Relaxed structures from a DFT study of Fe on Hf's site in free-standing monolayer 1T-HfSe2

They can include metastable forms and reference structures, such as a clean host or a free molecule. Learned potentials proposed many of the starting structures, and made any amorphous part.

A slab (FeHf35Se72, charge +2, net moment 2 μB), relaxed in r2SCAN+rVV10:
108
Lattice="22.5286 0 0 -11.2643 19.5103 0 0 0 19" pbc="T T F"
Se 5.599 1.077 7.937
Se 9.376 1.075 7.941
Se 13.151 1.075 7.938
Se 16.929 1.077 7.931
Se 3.729 4.315 7.945
Se 7.502 4.331 7.936
Se 11.264 4.331 7.933
Se 15.027 4.331 7.932
Se 18.801 4.316 7.943
Se 5.619 7.582 7.945
Se 9.383 7.587 7.933
Se 13.145 7.587 7.932
Se 16.91 7.584 7.944
Se 7.506 10.847 7.939
Se 11.265 10.843 7.929
Se 15.024 10.848 7.94
Se -5.632 14.097 7.95
Se 5.633 14.096 7.945
Se 9.393 14.113 7.923
Se 13.137 14.115 7.925
Se -7.508 17.35 7.937
Se -0.001 17.338 7.949
Se 3.762 17.341 7.946
Se 7.511 17.35 7.93
Se 1.741 1.01 8.017
Se 20.79 1.012 8.014
Se 0.001 4.326 7.955
Se -1.87 7.58 7.958
Se 1.871 7.579 7.958
Se -3.749 10.84 7.954
Se 0 10.836 7.959
Se 3.75 10.838 7.952
Se -1.878 14.09 7.955
Se 1.878 14.09 7.953
Se -3.763 17.342 7.951
Se 11.266 17.492 8
Hf 7.497 0 9.502
Hf 11.266 0 9.5
Hf 15.035 -0.001 9.497
Hf 18.81 0 9.495
Hf -1.856 3.217 9.519
Hf 1.854 3.217 9.521
Hf 5.615 3.245 9.494
Hf 9.381 3.25 9.491
Hf 13.146 3.249 9.488
Hf 16.912 3.245 9.488
Hf -3.746 6.488 9.507
Hf 0 6.488 9.522
Hf 3.748 6.488 9.508
Hf 7.506 6.5 9.492
Hf 11.265 6.503 9.488
Hf 15.023 6.501 9.49
Hf -5.632 9.754 9.504
Hf -1.877 9.75 9.519
Hf 1.878 9.75 9.518
Hf 5.633 9.754 9.503
Hf 9.388 9.759 9.488
Hf 13.141 9.76 9.488
Hf -7.516 13.018 9.498
Hf -3.758 13.008 9.514
Hf 0.001 13.006 9.515
Hf 3.759 13.009 9.511
Hf 7.518 13.019 9.494
Hf 11.264 13.023 9.48
Hf -9.404 16.289 9.482
Hf -5.646 16.263 9.511
Hf -1.881 16.26 9.511
Hf 1.883 16.259 9.509
Hf 5.647 16.264 9.504
Hf 9.406 16.292 9.478
Fe -11.261 19.508 9.497
Hf -7.542 19.508 9.502
Se -0.001 2.02 11
Se 15.028 2.167 11.048
Se 9.387 5.418 11.05
Se 13.143 5.418 11.048
Se 11.265 8.673 11.047
Se 9.394 11.932 11.045
Se 13.134 11.931 11.046
Se 11.263 15.186 11.043
Se -9.526 18.5 10.984
Se 9.523 18.498 10.98
Se 3.754 2.159 11.065
Se 7.503 2.168 11.053
Se 11.266 2.17 11.05
Se 18.774 2.158 11.061
Se -1.872 5.394 11.076
Se 1.871 5.394 11.077
Se 5.631 5.411 11.057
Se 16.897 5.409 11.053
Se -3.758 8.661 11.066
Se 0.001 8.665 11.076
Se 3.759 8.661 11.066
Se 7.515 8.67 11.052
Se 15.014 8.669 11.052
Se -5.645 11.928 11.062
Se -1.879 11.923 11.074
Se 1.882 11.923 11.072
Se 5.646 11.929 11.059
Se -7.535 15.196 11.059
Se -3.761 15.18 11.069
Se 0.002 15.179 11.069
Se 3.764 15.18 11.065
Se 7.536 15.197 11.054
Se -5.664 18.433 11.068
Se -1.886 18.434 11.061
Se 1.889 18.434 11.058
Se 5.665 18.432 11.061

A slab (FeHf35Se72, charge +2, net moment 2 μB), relaxed in r2SCAN+rVV10:
108
Lattice="22.5286 0 0 -11.2643 19.5103 0 0 0 19" pbc="T T F"
Se 5.6 1.076 7.942
Se 9.375 1.08 7.943
Se 13.147 1.081 7.939
Se 16.919 1.081 7.926
Se 0.005 4.334 7.936
Se 3.732 4.314 7.935
Se 7.501 4.335 7.937
Se 11.262 4.337 7.935
Se 15.022 4.337 7.932
Se 18.789 4.322 7.928
Se -1.874 7.585 7.947
Se 1.872 7.583 7.949
Se 5.62 7.585 7.942
Se 9.383 7.592 7.937
Se 13.142 7.593 7.936
Se 16.904 7.588 7.941
Se -3.754 10.844 7.95
Se 3.752 10.843 7.948
Se 11.263 10.85 7.938
Se 7.507 10.853 7.942
Se 15.019 10.854 7.945
Se 1.877 14.094 7.949
Se 5.635 14.1 7.948
Se 9.397 14.124 7.936
Se 13.135 14.125 7.944
Se -0.003 17.342 7.947
Se 3.761 17.344 7.945
Se 7.516 17.343 7.934
Se 1.744 1.005 8.015
Se 20.779 1.013 8
Se -0.002 10.84 7.95
Se -5.638 14.103 7.954
Se -1.882 14.095 7.952
Se -3.767 17.344 7.953
Se -7.521 17.351 7.953
Se 11.269 17.5 8.014
Fe -0.001 0.003 9.498
Hf 3.714 0.002 9.518
Hf 7.492 0.003 9.503
Hf 11.263 0.003 9.5
Hf 15.033 0.003 9.495
Hf 18.811 0.004 9.48
Hf -1.86 3.222 9.482
Hf 1.859 3.227 9.5
Hf 5.619 3.244 9.493
Hf 16.908 3.247 9.485
Hf 9.382 3.253 9.493
Hf 13.144 3.253 9.49
Hf -3.749 6.493 9.498
Hf -0.004 6.492 9.509
Hf 3.747 6.495 9.501
Hf 7.504 6.503 9.494
Hf 11.263 6.507 9.494
Hf 15.021 6.504 9.492
Hf -5.634 9.758 9.503
Hf -1.879 9.755 9.51
Hf 1.875 9.754 9.508
Hf 5.631 9.759 9.501
Hf 9.386 9.763 9.494
Hf 13.14 9.763 9.495
Hf -7.519 13.024 9.506
Hf -3.76 13.013 9.512
Hf -0.001 13.01 9.509
Hf 3.757 13.013 9.508
Hf 7.516 13.023 9.501
Hf 11.265 13.026 9.493
Hf -9.408 16.296 9.518
Hf -5.647 16.269 9.516
Hf -1.883 16.264 9.51
Hf 1.88 16.264 9.507
Hf 5.643 16.271 9.506
Hf 9.403 16.292 9.499
Se -0.007 2.014 10.982
Se 15.029 2.171 11.048
Se 18.783 2.164 11.047
Se 16.9 5.412 11.049
Se -9.517 18.504 10.998
Se 9.517 18.512 10.982
Se 3.745 2.174 11.064
Se 7.5 2.172 11.055
Se 11.264 2.174 11.052
Se -1.872 5.39 11.058
Se 1.865 5.391 11.065
Se 5.626 5.415 11.053
Se 9.384 5.421 11.052
Se 13.143 5.42 11.051
Se -3.757 8.662 11.06
Se -0.001 8.666 11.066
Se 3.754 8.662 11.06
Se 7.51 8.673 11.054
Se 11.263 8.676 11.053
Se 15.015 8.671 11.055
Se -5.642 11.929 11.063
Se -1.879 11.924 11.067
Se 1.879 11.925 11.065
Se 5.641 11.931 11.06
Se 9.389 11.934 11.053
Se 13.135 11.932 11.056
Se -7.528 15.196 11.074
Se -3.76 15.181 11.07
Se 0 15.18 11.066
Se 3.761 15.182 11.064
Se 7.53 15.203 11.064
Se 11.256 15.184 11.065
Se -5.658 18.436 11.073
Se -1.885 18.436 11.061
Se 1.886 18.437 11.057
Se 5.662 18.44 11.056

A slab (FeHf35Se72, charge +2, net moment 4 μB), relaxed in r2SCAN+rVV10:
108
Lattice="22.5286 0 0 -11.2643 19.5103 0 0 0 19" pbc="T T F"
Se 1.858 1.06 7.855
Se 5.67 1.085 7.862
Se 9.405 1.073 7.925
Se -0.025 4.321 7.893
Se 3.785 4.35 7.861
Se 7.54 4.342 7.903
Se 11.289 4.331 7.934
Se 18.789 4.293 7.947
Se -1.876 7.572 7.934
Se 1.882 7.581 7.922
Se 5.643 7.591 7.926
Se 9.405 7.594 7.935
Se 13.158 7.585 7.943
Se 16.913 7.573 7.944
Se -3.749 10.83 7.941
Se 0.004 10.83 7.94
Se 3.763 10.84 7.948
Se 15.025 10.843 7.944
Se -5.634 14.082 7.935
Se -1.872 14.08 7.94
Se 13.123 14.108 7.949
Se -7.524 17.31 7.895
Se -3.747 17.331 7.922
Se 0.015 17.331 7.947
Se 16.96 1.043 8
Se 13.168 1.069 7.954
Se 15.045 4.316 7.954
Se 7.521 10.852 7.956
Se 11.27 10.853 7.956
Se 1.888 14.084 7.959
Se 5.643 14.099 7.983
Se 9.394 14.147 8.002
Se 3.778 17.328 7.981
Se 7.524 17.338 8.037
Se 20.751 0.974 8.052
Se 11.23 17.466 8.054
Hf 3.747 0.028 9.352
Hf 1.908 3.212 9.351
Hf 5.649 3.25 9.433
Hf -1.848 3.205 9.499
Hf 9.401 3.245 9.477
Hf 13.158 3.244 9.505
Hf 16.92 3.228 9.525
Hf -3.737 6.478 9.5
Hf 0.013 6.473 9.476
Hf 3.759 6.489 9.474
Hf 7.521 6.501 9.478
Hf 11.278 6.499 9.496
Hf 15.035 6.493 9.501
Hf -5.625 9.747 9.5
Hf -1.872 9.738 9.499
Hf 1.88 9.74 9.495
Hf 5.64 9.748 9.502
Hf 9.399 9.754 9.508
Hf 13.151 9.756 9.502
Hf -7.512 13.017 9.5
Hf -3.756 13.002 9.499
Hf 0.002 12.996 9.505
Hf 3.758 12.994 9.524
Hf 7.521 13.006 9.529
Hf 11.266 13.021 9.527
Hf 1.878 16.25 9.523
Hf -9.401 16.289 9.502
Hf -5.64 16.267 9.477
Hf -1.878 16.25 9.494
Fe -11.254 19.503 9.495
Hf -3.754 19.502 9.473
Hf 0.008 19.503 9.5
Hf 3.77 19.503 9.526
Hf 5.63 16.246 9.568
Hf 7.533 19.466 9.649
Hf 9.371 16.284 9.65
Se 0.05 2.026 10.945
Se -9.473 18.521 10.947
Se 3.756 2.156 10.964
Se 7.502 2.166 11.019
Se 1.885 5.346 11
Se 5.637 5.394 11.02
Se 9.392 5.409 11.042
Se 0.008 8.641 11.046
Se 3.758 8.642 11.047
Se -3.765 15.178 11.046
Se -1.889 18.425 11.046
Se -5.68 18.451 11
Se 11.265 2.163 11.053
Se 15.026 2.163 11.078
Se 18.803 2.185 11.106
Se -1.844 5.386 11.052
Se 13.152 5.414 11.06
Se 16.913 5.413 11.066
Se -3.746 8.652 11.056
Se 7.517 8.654 11.054
Se 11.276 8.663 11.061
Se 15.029 8.664 11.059
Se -5.633 11.922 11.056
Se -1.879 11.909 11.057
Se 1.874 11.901 11.067
Se 5.636 11.904 11.077
Se 9.397 11.913 11.081
Se 13.156 11.922 11.067
Se 7.494 15.145 11.14
Se -7.51 15.201 11.054
Se -0.01 15.164 11.066
Se 3.739 15.153 11.098
Se 11.305 15.174 11.108
Se 1.874 18.421 11.075
Se 5.609 18.41 11.139
Se 9.421 18.434 11.145

A slab (FeHf35Se72, charge +2, net moment 4 μB), relaxed in r2SCAN+rVV10:
108
Lattice="22.5286 0 0 -11.2643 19.5103 0 0 0 19" pbc="T T F"
Se 1.854 1.124 7.814
Se 3.905 4.454 7.834
Se -7.497 17.319 7.8
Se 5.694 1.141 7.863
Se 16.838 1.111 7.928
Se 13.114 14.045 7.918
Se -5.624 14.055 7.908
Se -3.73 17.343 7.895
Se 11.217 17.405 7.909
Se 20.725 0.974 7.979
Se 9.399 1.118 7.957
Se 13.118 1.102 7.969
Se -0.049 4.216 8.038
Se 18.747 4.291 7.97
Se 7.535 4.393 7.994
Se 11.238 4.375 8
Se 14.955 4.372 7.972
Se -1.872 7.527 8.007
Se 1.884 7.571 8.019
Se 5.657 7.635 8.045
Se 13.117 7.611 8.014
Se 16.911 7.554 8.001
Se -3.743 10.796 7.975
Se 0.007 10.81 7.995
Se 3.773 10.839 8.048
Se 15.015 10.811 7.977
Se 11.24 10.86 8.038
Se -1.86 14.066 7.951
Se 1.89 14.078 7.998
Se 5.654 14.09 8.048
Se 9.383 14.119 8.014
Se 0.01 17.342 7.961
Se 3.753 17.338 7.984
Se 7.515 17.356 8.001
Se 9.381 7.631 8.054
Se 7.521 10.889 8.078
Hf 2.136 3.357 9.199
Fe -11.103 19.449 9.167
Hf 3.782 0.012 9.292
Hf -5.623 16.25 9.41
Hf -9.363 16.258 9.374
Hf 14.945 0.005 9.524
Hf 18.642 0.026 9.459
Hf 20.526 3.17 9.51
Hf 5.736 3.257 9.52
Hf 13.119 3.271 9.548
Hf 16.827 3.269 9.513
Hf -1.874 9.725 9.548
Hf -5.633 9.754 9.538
Hf -7.495 13.012 9.486
Hf -3.748 12.99 9.497
Hf -0.009 12.995 9.544
Hf -1.88 16.241 9.49
Hf 9.406 16.217 9.49
Hf 1.859 16.251 9.538
Hf -3.752 19.492 9.457
Hf -0.029 19.506 9.52
Hf 9.417 3.264 9.556
Hf -0.001 6.453 9.557
Hf 7.531 6.532 9.619
Hf 11.258 6.527 9.596
Hf 15.002 6.513 9.56
Hf 18.759 6.495 9.58
Hf 3.788 6.58 9.593
Hf 1.86 9.755 9.565
Hf 5.645 9.787 9.626
Hf 9.401 9.779 9.639
Hf 13.151 9.756 9.571
Hf 3.737 13.018 9.583
Hf 11.3 13.004 9.59
Hf 5.604 16.272 9.558
Hf 7.496 13.023 9.651
Se -9.47 18.5 10.789
Se 3.676 2.151 10.917
Se 1.906 5.269 11.012
Se -7.52 15.23 10.988
Se -3.789 15.186 11.021
Se 11.301 15.275 11.043
Se -5.709 18.442 10.952
Se -0.538 1.297 11.105
Se 7.487 2.131 11.075
Se 11.243 2.154 11.104
Se 14.978 2.163 11.086
Se 18.636 2.172 11.075
Se -1.857 5.289 11.098
Se 5.629 5.389 11.108
Se 9.392 5.412 11.147
Se 13.14 5.42 11.125
Se 16.875 5.41 11.104
Se -3.751 8.643 11.112
Se -0.004 8.616 11.112
Se 15.026 8.686 11.116
Se -5.633 11.937 11.065
Se -1.892 11.908 11.084
Se 1.859 11.919 11.124
Se 13.177 11.969 11.107
Se -0.025 15.176 11.083
Se 3.745 15.201 11.123
Se 7.568 15.298 11.135
Se -1.916 18.418 11.05
Se 1.858 18.43 11.092
Se 5.626 18.457 11.092
Se 3.742 8.673 11.16
Se 7.51 8.69 11.182
Se 11.285 8.691 11.161
Se 5.628 11.968 11.183
Se 9.414 11.976 11.168
Se 9.371 18.764 11.2

A slab (FeHf35Se72, net moment 4 μB), relaxed in r2SCAN+rVV10:
108
Lattice="22.5286 0 0 -11.2643 19.5103 0 0 0 19" pbc="T T F"
Se 1.849 1.067 7.856
Se 5.669 1.096 7.877
Se 9.4 1.082 7.95
Se -0.029 4.332 7.892
Se 7.534 4.349 7.926
Se 18.781 4.301 7.941
Se 3.784 4.359 7.876
Se -1.879 7.582 7.937
Se 1.88 7.592 7.934
Se 5.638 7.601 7.945
Se 13.146 7.591 7.948
Se 16.903 7.582 7.942
Se -3.753 10.841 7.946
Se 15.016 10.851 7.944
Se -5.638 14.092 7.94
Se 13.114 14.115 7.946
Se -7.527 17.317 7.895
Se -3.749 17.343 7.939
Se 16.945 1.049 8.001
Se 20.741 0.98 8.049
Se 13.158 1.075 7.971
Se 11.279 4.336 7.951
Se 15.031 4.323 7.957
Se 9.395 7.6 7.95
Se 0.001 10.842 7.956
Se 3.757 10.849 7.968
Se 7.512 10.859 7.97
Se 11.26 10.857 7.96
Se -1.875 14.092 7.958
Se 1.881 14.094 7.983
Se 5.631 14.106 8
Se 9.384 14.152 8.005
Se 0.009 17.339 7.972
Se 3.766 17.334 8.001
Se 7.511 17.341 8.041
Se 11.219 17.472 8.054
Hf 3.735 0.04 9.348
Hf 1.897 3.214 9.349
Hf 7.501 0.002 9.493
Hf 11.265 0.001 9.523
Hf 15.028 0.002 9.539
Hf -1.853 3.209 9.49
Hf 16.911 3.239 9.515
Hf 5.639 3.258 9.454
Hf 9.392 3.253 9.498
Hf 13.149 3.252 9.516
Hf -3.742 6.484 9.491
Hf 0.009 6.48 9.479
Hf 3.751 6.495 9.486
Hf 7.514 6.508 9.495
Hf 11.271 6.507 9.506
Hf 15.028 6.502 9.498
Hf -1.878 9.746 9.503
Hf 1.874 9.748 9.509
Hf -5.631 9.755 9.496
Hf 5.632 9.755 9.518
Hf 9.392 9.762 9.516
Hf 13.144 9.765 9.501
Hf -7.519 13.025 9.495
Hf -3.763 13.011 9.504
Hf -0.006 13.003 9.524
Hf 3.751 13.002 9.544
Hf 7.515 13.012 9.537
Hf 11.258 13.028 9.522
Hf -9.409 16.297 9.494
Hf -5.648 16.279 9.481
Hf -1.886 16.26 9.515
Hf 1.871 16.258 9.547
Fe 11.252 19.496 9.502
Hf 5.622 16.254 9.577
Hf 9.36 16.291 9.647
Hf 7.526 19.478 9.639
Se 0.039 2.035 10.936
Se -9.483 18.527 10.938
Se 3.744 2.16 10.966
Se 7.494 2.175 11.036
Se -1.854 5.392 11.043
Se 1.875 5.352 11.001
Se 5.629 5.405 11.033
Se -0.002 8.647 11.049
Se -3.755 8.657 11.05
Se -7.522 15.211 11.048
Se -5.694 18.458 11.004
Se 11.262 2.175 11.068
Se 15.026 2.175 11.08
Se 18.796 2.194 11.094
Se 9.387 5.421 11.056
Se 13.149 5.425 11.063
Se 16.908 5.421 11.056
Se 3.751 8.651 11.058
Se 7.513 8.666 11.066
Se 11.272 8.675 11.064
Se 15.023 8.672 11.054
Se -5.644 11.93 11.052
Se -1.891 11.915 11.063
Se 1.866 11.907 11.081
Se 5.634 11.915 11.088
Se 9.394 11.924 11.083
Se 13.149 11.931 11.06
Se -3.777 15.185 11.052
Se -0.018 15.171 11.084
Se 3.738 15.164 11.114
Se 7.493 15.158 11.144
Se 11.299 15.181 11.099
Se -1.897 18.434 11.063
Se 1.872 18.432 11.091
Se 5.61 18.422 11.141
Se 9.42 18.448 11.134

A slab (FeHf35Se72, net moment 2 μB), relaxed in r2SCAN+rVV10:
108
Lattice="22.5286 0 0 -11.2643 19.5103 0 0 0 19" pbc="T T F"
Se 5.597 1.073 7.947
Se 9.376 1.076 7.945
Se 13.149 1.077 7.941
Se 16.921 1.076 7.928
Se 0.004 4.331 7.939
Se 3.736 4.313 7.94
Se 7.502 4.331 7.94
Se 11.263 4.333 7.936
Se 15.024 4.333 7.932
Se 18.794 4.318 7.929
Se -1.873 7.582 7.949
Se 5.622 7.583 7.944
Se 9.384 7.589 7.937
Se 13.144 7.59 7.936
Se 16.907 7.585 7.942
Se 3.753 10.84 7.95
Se 7.509 10.85 7.943
Se 11.265 10.848 7.939
Se 15.02 10.853 7.945
Se 5.636 14.097 7.949
Se 9.397 14.118 7.938
Se 13.134 14.127 7.947
Se 3.762 17.342 7.947
Se 7.516 17.341 7.937
Se 1.743 1.008 8.027
Se 20.783 1.009 7.995
Se 1.874 7.58 7.951
Se -3.752 10.842 7.951
Se -0.001 10.838 7.952
Se -5.637 14.101 7.957
Se -1.88 14.092 7.954
Se 1.878 14.091 7.951
Se -7.517 17.347 7.956
Se -3.766 17.341 7.957
Se -0.002 17.339 7.95
Se 11.263 17.498 8.026
Fe -0.001 0 9.501
Hf 7.493 0.001 9.504
Hf 11.264 0 9.499
Hf 15.036 0.001 9.496
Hf 18.815 0.006 9.481
Hf 1.86 3.224 9.501
Hf 5.617 3.241 9.496
Hf 13.145 3.25 9.488
Hf 16.909 3.246 9.48
Hf 20.669 3.209 9.484
Hf 9.382 3.25 9.492
Hf -3.745 6.487 9.497
Hf -0.001 6.486 9.507
Hf 3.748 6.492 9.501
Hf 7.507 6.499 9.492
Hf 11.266 6.503 9.49
Hf 15.023 6.502 9.488
Hf -5.632 9.755 9.5
Hf -1.878 9.75 9.508
Hf 1.875 9.75 9.506
Hf 5.632 9.755 9.5
Hf 9.389 9.759 9.492
Hf 13.141 9.762 9.492
Hf -7.519 13.023 9.504
Hf -3.759 13.01 9.512
Hf -0.001 13.007 9.508
Hf 3.757 13.01 9.506
Hf 7.517 13.018 9.499
Hf 11.265 13.025 9.494
Hf -9.406 16.299 9.519
Hf -5.646 16.267 9.519
Hf -1.883 16.261 9.511
Hf 1.881 16.261 9.506
Hf 5.644 16.268 9.503
Hf 9.4 16.287 9.501
Hf -7.553 19.505 9.519
Se 0.002 2.013 10.977
Se 11.266 2.171 11.048
Se 15.03 2.169 11.042
Se 18.781 2.163 11.045
Se 5.628 5.414 11.05
Se 9.386 5.419 11.047
Se 13.144 5.418 11.044
Se 16.901 5.409 11.043
Se 7.512 8.67 11.049
Se 11.265 8.672 11.047
Se 15.017 8.668 11.048
Se 9.39 11.93 11.049
Se -9.519 18.503 11.006
Se 9.521 18.503 10.975
Se 3.749 2.169 11.064
Se 7.503 2.169 11.052
Se -1.87 5.384 11.054
Se 1.867 5.392 11.063
Se -3.756 8.658 11.054
Se 0 8.663 11.061
Se 3.756 8.661 11.056
Se -5.642 11.926 11.058
Se -1.879 11.921 11.063
Se 1.88 11.922 11.061
Se 5.642 11.928 11.055
Se 13.137 11.928 11.051
Se -7.528 15.193 11.072
Se -3.759 15.177 11.067
Se 0.002 15.177 11.062
Se 3.762 15.18 11.059
Se 7.528 15.197 11.061
Se 11.26 15.179 11.063
Se -5.657 18.434 11.072
Se -1.884 18.434 11.058
Se 1.888 18.434 11.053
Se 5.667 18.437 11.052

A slab (FeHf35Se72, net moment 6 μB), relaxed in r2SCAN+rVV10:
108
Lattice="22.5286 0 0 -11.2643 19.5103 0 0 0 19" pbc="T T F"
Se 5.624 1.078 7.934
Se 9.386 1.079 7.944
Se 13.145 1.08 7.947
Se 16.904 1.077 7.94
Se 0 4.337 7.932
Se 3.746 4.332 7.933
Se 7.51 4.336 7.935
Se 11.265 4.335 7.942
Se 15.02 4.336 7.939
Se 18.782 4.332 7.937
Se -1.873 7.586 7.947
Se 1.872 7.587 7.946
Se 5.628 7.59 7.943
Se 9.387 7.59 7.942
Se 13.143 7.589 7.944
Se 16.9 7.589 7.946
Se -3.753 10.841 7.95
Se 7.508 10.845 7.948
Se 11.265 10.841 7.942
Se 15.021 10.843 7.948
Se -5.632 14.095 7.949
Se 9.386 14.1 7.943
Se 13.142 14.1 7.941
Se -7.509 17.341 7.935
Se -3.759 17.338 7.947
Se 7.508 17.34 7.94
Se 1.839 1.061 7.952
Se 20.688 1.061 7.954
Se 0 10.839 7.952
Se 3.753 10.842 7.951
Se -1.878 14.091 7.953
Se 1.879 14.092 7.955
Se 5.632 14.097 7.954
Se 0.001 17.339 7.951
Se 3.76 17.339 7.953
Se 11.263 17.385 7.957
Fe 0 0 9.491
Hf 3.69 0 9.491
Hf 7.484 0 9.497
Hf 11.264 0 9.503
Hf 15.045 0 9.503
Hf 18.837 0.002 9.496
Hf -1.847 3.197 9.491
Hf 1.844 3.196 9.49
Hf 5.611 3.239 9.478
Hf 9.379 3.247 9.493
Hf 13.147 3.247 9.496
Hf 16.915 3.241 9.484
Hf -3.742 6.482 9.499
Hf 0.001 6.481 9.511
Hf 3.742 6.481 9.495
Hf 7.502 6.5 9.493
Hf 11.264 6.504 9.498
Hf 15.026 6.501 9.497
Hf -1.879 9.747 9.509
Hf 1.879 9.747 9.508
Hf -5.632 9.755 9.504
Hf 5.632 9.755 9.503
Hf 9.386 9.763 9.498
Hf 13.143 9.764 9.499
Hf -7.522 13.029 9.503
Hf -3.762 13.011 9.509
Hf 0 13.007 9.51
Hf 3.762 13.011 9.513
Hf 7.522 13.029 9.505
Hf 11.264 13.03 9.489
Hf -9.419 16.313 9.496
Hf -5.652 16.271 9.513
Hf -1.884 16.264 9.509
Hf 1.884 16.264 9.513
Hf 5.652 16.271 9.52
Hf 9.418 16.314 9.499
Se 0.001 2.123 11.029
Se 7.502 2.171 11.049
Se 5.631 5.412 11.048
Se -9.426 18.452 11.031
Se 9.428 18.451 11.034
Se 3.753 2.168 11.051
Se 11.263 2.171 11.055
Se 15.026 2.172 11.054
Se 18.777 2.168 11.055
Se -1.876 5.405 11.055
Se 1.878 5.406 11.053
Se 9.384 5.418 11.052
Se 13.143 5.419 11.054
Se 16.898 5.413 11.052
Se -3.756 8.665 11.058
Se 0 8.666 11.062
Se 3.757 8.664 11.056
Se 7.511 8.668 11.055
Se 11.264 8.672 11.055
Se 15.017 8.669 11.058
Se -5.638 11.924 11.06
Se -1.879 11.922 11.063
Se 1.878 11.921 11.064
Se 5.638 11.922 11.061
Se 9.393 11.927 11.056
Se 13.137 11.927 11.056
Se -7.521 15.183 11.059
Se -3.758 15.177 11.064
Se -0.001 15.177 11.064
Se 3.757 15.176 11.068
Se 7.522 15.182 11.063
Se 11.265 15.178 11.06
Se -5.645 18.435 11.055
Se -1.883 18.432 11.057
Se 1.88 18.432 11.06
Se 5.644 18.435 11.061

A slab (FeHf35Se72, charge +1, net moment 3 μB), relaxed in r2SCAN+rVV10:
108
Lattice="22.5286 0 0 -11.2643 19.5103 0 0 0 19" pbc="T T F"
Se 5.609 1.078 7.927
Se 9.38 1.077 7.94
Se 13.152 1.076 7.944
Se 16.928 1.073 7.944
Se -0.006 4.332 7.937
Se 3.738 4.319 7.927
Se 7.506 4.333 7.931
Se 11.266 4.334 7.934
Se 15.027 4.332 7.936
Se 18.796 4.311 7.936
Se -1.873 7.581 7.95
Se 1.872 7.583 7.947
Se 5.623 7.586 7.939
Se 9.386 7.59 7.934
Se 13.145 7.589 7.936
Se 16.908 7.583 7.942
Se 11.265 10.847 7.937
Se 7.508 10.852 7.944
Se 15.02 10.852 7.942
Se 9.394 14.124 7.945
Se 13.131 14.123 7.937
Se -7.516 17.338 7.937
Se -3.761 17.341 7.948
Se 1.749 1.01 8.003
Se 20.781 1.003 8.017
Se -3.752 10.841 7.95
Se 0 10.839 7.952
Se 3.752 10.843 7.951
Se -5.636 14.097 7.951
Se -1.878 14.092 7.953
Se 1.879 14.093 7.955
Se 5.636 14.101 7.955
Se 0.002 17.339 7.951
Se 3.765 17.342 7.955
Se 7.519 17.347 7.956
Se 11.258 17.498 8.021
Fe 0 0 9.5
Hf 3.715 0.001 9.48
Hf 7.494 0.001 9.497
Hf 11.265 0 9.5
Hf 15.037 0 9.504
Hf 18.815 0.001 9.519
Hf -1.86 3.22 9.5
Hf 1.857 3.218 9.481
Hf 5.617 3.243 9.483
Hf 13.145 3.249 9.491
Hf 16.907 3.242 9.491
Hf 9.382 3.25 9.488
Hf -3.746 6.489 9.499
Hf 0.003 6.488 9.507
Hf 3.748 6.49 9.495
Hf 7.506 6.5 9.488
Hf 11.265 6.504 9.49
Hf 15.023 6.501 9.492
Hf -5.631 9.755 9.5
Hf -1.876 9.751 9.509
Hf 1.877 9.751 9.509
Hf 5.632 9.755 9.5
Hf 9.387 9.759 9.491
Hf 13.14 9.761 9.492
Hf -7.516 13.02 9.501
Hf -3.758 13.011 9.509
Hf 0 13.007 9.511
Hf 3.759 13.01 9.512
Hf 7.517 13.02 9.503
Hf 11.26 13.023 9.493
Hf -9.405 16.286 9.501
Hf -5.645 16.271 9.507
Hf -1.882 16.26 9.51
Hf 1.881 16.261 9.513
Hf 5.645 16.268 9.517
Hf 9.403 16.294 9.522
Se 0.006 2.015 10.981
Se 3.746 2.163 11.044
Se 7.499 2.17 11.045
Se 11.263 2.172 11.05
Se 5.628 5.41 11.044
Se 9.385 5.418 11.046
Se 13.143 5.419 11.048
Se 16.901 5.413 11.049
Se 7.512 8.668 11.049
Se 11.264 8.672 11.048
Se -9.519 18.509 10.98
Se 9.515 18.5 10.998
Se 15.027 2.17 11.052
Se 18.781 2.172 11.062
Se -1.867 5.389 11.063
Se 1.871 5.388 11.055
Se -3.756 8.659 11.058
Se 0 8.663 11.063
Se 3.756 8.659 11.056
Se 15.017 8.67 11.05
Se -5.644 11.928 11.058
Se -1.881 11.921 11.065
Se 1.879 11.92 11.066
Se 5.642 11.925 11.06
Se 9.392 11.928 11.052
Se 13.138 11.929 11.05
Se -7.531 15.2 11.064
Se -3.762 15.179 11.064
Se -0.002 15.177 11.067
Se 3.759 15.177 11.069
Se 7.526 15.191 11.073
Se 11.271 15.177 11.064
Se -5.664 18.437 11.056
Se -1.888 18.434 11.057
Se 1.884 18.434 11.061
Se 5.655 18.433 11.073
